We ran optB88-vdW on Au<sub>4</sub>CoCuSn<sub>8</sub> [No. 2] (remark: doubtful: it includes the strain energy of another functional's geometry) and found that its energy of mixing from CoAu2Sn4 and CuAu2Sn4 in the C2/m structure is -2.314 meV/atom.